Computed values

crystal  system  method  remark  result
wurtzite AlN  C_{N}-Zr_{Al} associate, charge 0, atom: Zr with 1 C at 2.04 Å and 4 N at 2.07 to 2.92 Å, part of the defect  r2SCAN ΔSCF  such values missed their lab check, which had only other elements  core-level Zr 3d binding-energy shift (relative to Zr on Al's site at charge +1) -1.44 eV; initial-state part of the Zr 3d shift (relative to Zr on Al's site at charge +1) -1.30 eV; final-state (screening) part of the Zr 3d shift (relative to Zr on Al's site at charge +1) -0.14 eV
CH3CHCH2 on a C54 TiSi2(131) surface terminated by both Si and Ti atoms (indexed with a < b < c)  -  optB88-vdW//rev-vdW-DF2  the same calculation in rev-vdW-DF2 missed its lab check on binding energies  harmonic free energy of adsorption at 10 Pa (200 °C) 0.10 eV; harmonic free energy of adsorption at 10 Pa (300 °C) 0.38 eV; harmonic free energy of adsorption at 10 Pa (400 °C) 0.66 eV
reaction Al(CH3CH(CH2)CH3)3I* + Cu* → Al(CH3CH(CH2)CH3)2I* + Cu(CH3CH(CH2)CH3)* on Al/Cu-terminated θ-CuAl2(101)  -  harmonic transition-state theory on rev-vdW-DF2  this method missed its lab check on barriers  log10 of the forward rate constant in s⁻¹ (200 °C, per site at unit coverages) 4.8; log10 of the forward rate constant in s⁻¹ (300 °C, per site at unit coverages) 6.2; log10 of the forward rate constant in s⁻¹ (400 °C, per site at unit coverages) 7.1
Mg segregated to the (21-31) twin boundary of hcp Ru  solute on the roomiest Ru site, 0.93 nm² of boundary per solute atom  r2SCAN meta-GGA  this method missed its lab check  segregation energy from a substitutional site in bulk Ru (negative if bound) -0.77 eV
unimolecular decomposition of Zn(SiCl3)Cl(g) to Zn(SiCl3)(g) and Cl(g)  -  CCSD(T)//ωB97X-D3(BJ)  not checked against measurements  bond dissociation energy at 0 K 4.55 eV
aqueous reaction H3PO4 + In(OH)2(NHInCl2(H2O))(H2O) → P(O)(OH)2(OInCl2(H2O)) + In(OH)2(NH2)(H2O)  solutes in molecular (undissociated) form, 1 M in pure water, implicit solvation only  ωB97M-V/SMD//B3LYP-D4  checked against only a few measurements  Gibbs energy of reaction at 25 °C -29.7 kJ/mol; electronic energy of reaction -25.4 kJ/mol
single Al adatom on the Al_0.75Ag_0.25 surface alloy on Al(111) (alloyed in the top layer only)  -  transition-state theory on PBEsol with r2SCAN+rVV10's prefactor  not checked against measurements; the added element's arrangement is assumed  rate per path of hopping in the easiest direction (25 °C) 6.9e+09 s⁻¹; rate per path of hopping in the easiest direction (100 °C) 2.6e+10 s⁻¹; rate per path of hopping in the easiest direction (250 °C) 1.1e+11 s⁻¹
a-InGaZnO4 obtained at a quenching rate of 3 K ps⁻¹  Zn atom (bonded to 4 O; to 5 O without the defect; 2.31 Å from the defect) at an O vacancy (charge +2; the missing O was bonded to 2 Ga and 2 Zn; nearest metals Ga at 2.1 Å, Zn at 2.2 Å, Zn at 2.3 Å, Ga at 2.4 Å and In at 3.4 Å)  r2SCAN meta-GGA  not checked against measurements; a learned potential made the glass; without the cell's charged background, about 0.2 eV higher per unit of positive charge; with the core hole its sign may differ  initial-state Zn 1s binding-energy shift (relative to its element's mean in the defect-free film) 0.38 eV; initial-state Zn 1s binding-energy shift (relative to the same atom without the defect) 0.65 eV
an O vacancy with 2 N in place of 2 O beside it near the interface of amorphous HfO2 on amorphous In2O3  0.6 Å into the amorphous In2O3 from interface 1  HISS  one site in one model; a metastable level in HSE06; the glass itself may hold the carrier; includes a wider rearrangement of the stack; an unsure charge correction; the same calculation in HSE06 missed its lab check  transition level above valence band of amorphous In2O3 (+6/+5) 2.20 eV
clean (110) surface of GaAs following HBr adsorption to a coverage of 6.7 molecules/nm²  simulation cell with a 1.35 nm² cross-section parallel to the surface  r2SCAN+rVV10  a rebuilt layer, which a real surface needn't reach; from a provisional projection  mean ICOHP of the intact back bonds to As before the modification (surface Ga bonded to 1 Br of the added atoms) -5.17 eV; mean ICOHP of the intact back bonds to As after the modification (surface Ga bonded to 1 Br of the added atoms) -4.98 eV
quartz-type GeO2  F_{O}-F_{O} associate, lowest-energy structure taken separately for each charge  r2SCAN meta-GGA  the pair may not be bound; not checked against measurements  relaxation volume (charge -2, Fermi level at the valence band top) 3.1 Å³; relaxation volume (charge -2, Fermi level at the conduction band bottom) -10.3 Å³; slope of the formation energy with tensile biaxial strain in the (001) plane (charge -2, Fermi level at the valence band top) -77 meV/%; slope of the formation energy with tensile strain under uniaxial stress along [100] (charge -2, Fermi level at the valence band top, minimum over orientations) -33 meV/%; slope of the formation energy with tensile strain under uniaxial stress along [100] (charge -2, Fermi level at the valence band top, maximum over orientations) -20 meV/%
a-Zn2SiO4  reaction Zn-O + H2 → Zn-H + H-O of one molecule with one Zn-O bond, reaction at one typical 1.87 Å bond, where the attacked Zn has 4 O ligands and the departing O binds 1 Si and 2 Zn at 111° and 127° to that bond  r2SCAN+rVV10  barely checked against measurements; a learned potential made the glass; probably about 0.2 eV too low, to judge by coupled cluster on molecules; the search is unsure in glasses with a metal; reducing the cations instead may be far more favourable  transition-state energy (relative to the free gas and the empty glass) 1.57 eV; activation barrier (from the molecule's lowest state beside the bond) 1.67 eV